Q: What does r2SCAN+rVV10 give for an isolated Cl adatom on graphene (remark: this method missed its lab check on barriers)?
A: The Ed (hopping, easiest direction) is 0.012 eV.

Q: What does RPBE give for a single Mo adatom on two layers of pseudomorphic Cu on Co(0001) (remark: not checked against measurements; the added element's arrangement is assumed)?
A: The Ed (hopping, easiest direction) is 0.011 eV.

Task: estimate the RPBE result for an isolated Cr adatom on clean Ta-terminated θ-TaN(0001) (remark: the same calculation in r2SCAN+rVV10 missed its lab check on barriers).
Answer: Ed (hopping, easiest direction) 0.102 eV

Task: estimate the RPBE result for an isolated Au adatom on Ti(0001) (remark: the same calculation in r2SCAN+rVV10 missed its lab check on barriers).
Answer: Ed (hopping, easiest direction) 0.097 eV

Q: What does r2SCAN+rVV10 give for an isolated C adatom on Pd(111) (remark: this method missed its lab check on barriers; the slab's magnetism may be an artefact)?
A: The Ed (hopping, easiest direction) is 0.640 eV.

Q: What does RPBE give for an isolated Rh adatom on Ir(100) (remark: the same calculation in r2SCAN+rVV10 missed its lab check on barriers)?
A: The Ed (hopping, easiest direction) is 0.950 eV and the activation energy for adatom exchange with a surface atom is 0.984 eV.

Q: What does r2SCAN+rVV10 give for a single Ru adatom on the Mo_0.75Ga_0.25 top layer of Mo(110) (remark: not checked against measurements; the added element's arrangement is assumed)?
A: The Ed (hopping, easiest direction) is 0.970 eV and the activation energy for adatom exchange with a surface atom is 0.892 eV.

Q: What does GGA-PBEsol give for a single Mo adatom on the Ru_0.75Al_0.25 top layer of Ru(0001) (remark: not checked against measurements; the added element's arrangement is assumed)?
A: The Ed (hopping, easiest direction) is 1.426 eV.

Task: estimate the GGA-PBEsol result for an isolated Co adatom on Cu(100) covered with 0.25 ML of I (remark: not checked against measurements; the added element's arrangement is assumed).
Answer: Ed (hopping, easiest direction) 0.732 eV

Task: estimate the r2SCAN+rVV10 result for a Rh self-adatom on Rh(111) with 25 at.% Mo in the outermost layer (remark: not checked against measurements; the program warned about an electronic state; the slab's magnetism may be an artefact; the added element's arrangement is assumed).
Answer: Ed (hopping, easiest direction) 0.838 eV

Q: What does rev-vdW-DF2 give for a lone Co adatom on the bare (001) facet of tetragonal W2N (isotypic with β-Mo2N) (remark: the same calculation in r2SCAN+rVV10 missed its lab check on barriers; the adatom is metastable, as it's lower once it enters or rearranges the surface; the surface is metastable, as it has a lower form)?
A: The Ed (hopping, easiest direction) is 1.071 eV.

Q: What does r2SCAN+rVV10 give for a single Cu adatom on 1L-MoTe2 (remark: this method missed its lab check on barriers)?
A: The Ed (hopping, easiest direction) is 0.386 eV.

Q: What does r2SCAN+rVV10 give for a single Mo adatom on Ta(110) (remark: this method missed its lab check on barriers)?
A: The Ed (hopping, easiest direction) is 0.618 eV.

Q: What does GGA-PBEsol give for one Cu atom adsorbed on two Nb monolayers grown pseudomorphically on W(110) (remark: not checked against measurements; the added element's arrangement is assumed)?
A: The Ed (hopping, easiest direction) is 0.274 eV.

Task: estimate the r2SCAN+rVV10 result for a single Cu adatom on bare α-Al2O3(0001) (remark: this method missed its lab check on barriers).
Answer: Ed (hopping, easiest direction) 0.245 eV

Q: What does r2SCAN+rVV10 give for an isolated H adatom on Al(111) (remark: this method missed its lab check on barriers)?
A: The Ed (hopping, easiest direction) is 0.147 eV.

Q: What does rev-vdW-DF2 give for F/Si(100)-p(2×2) (single adatom, clean surface with buckled dimers) (remark: the same calculation in r2SCAN+rVV10 missed its lab check on barriers)?
A: The Ed (hopping, easiest direction) is 1.611 eV.

Task: estimate the RPBE result for an isolated Ti adatom on Pt(111) (remark: the same calculation in r2SCAN+rVV10 missed its lab check on barriers).
Answer: Ed (hopping, easiest direction) 0.229 eV

Q: What does GGA-PBEsol give for a single Ru adatom on bare GaAs(110) (remark: the same calculation in r2SCAN+rVV10 missed its lab check on barriers; it lies within the top layers, so is no ordinary adatom; functionals disagree on its spin)?
A: The Ed (hopping, easiest direction) is 1.344 eV and the hopping barrier in the direction with the second-lowest diffusion barrier is 2.432 eV.

Task: estimate the GGA-PBEsol result for an isolated Mo adatom on Ag(100) (remark: the same calculation in r2SCAN+rVV10 missed its lab check on barriers).
Answer: Ed (hopping, easiest direction) 0.610 eV and activation energy for adatom exchange with a surface atom 0.601 eV

Q: What does HSE06//r2SCAN+rVV10 give for a single Au adatom on 1L-WSe2 (remark: the same calculation in r2SCAN+rVV10 missed its lab check on barriers)?
A: The Ed (hopping, easiest direction) is 0.007 eV.

Task: estimate the GGA-PBEsol result for an adsorbed Zn monomer on clean ZrO2(-111) (monoclinic phase) (remark: the same calculation in r2SCAN+rVV10 missed its lab check on barriers).
Answer: Ed (hopping, easiest direction) 0.212 eV and hopping barrier in the direction with the second-lowest diffusion barrier 0.246 eV

Task: estimate the rev-vdW-DF2 result for a H monomer on the bare TiN(111) surface with Ti termination (remark: the same calculation in r2SCAN+rVV10 missed its lab check on barriers; the program warned about an electronic state).
Answer: Ed (hopping, easiest direction) 0.396 eV

Q: What does r2SCAN+rVV10 give for a single Si adatom on bare β-Si3N4(0001) (remark: this method missed its lab check on barriers; the adatom is metastable, as it's lower once it enters or rearranges the surface; it may sink or react before it hops; the program warned about an electronic state; the surface is metastable, as it has a lower form)?
A: The Ed (hopping, easiest direction) is 1.225 eV.

Q: What does r2SCAN+rVV10 give for a single Ni adatom on Ni(111) with the in-plane lattice expanded by 1.5% in both directions (remark: not checked against measurements)?
A: The Ed (hopping, easiest direction) is 0.093 eV.

Q: What does HSE06//r2SCAN+rVV10 give for atomic Ni on a single HfS2 sheet (1T polytype, isolated adatom) (remark: the same calculation in r2SCAN+rVV10 missed its lab check on barriers)?
A: The Ed (hopping, easiest direction) is 0.914 eV.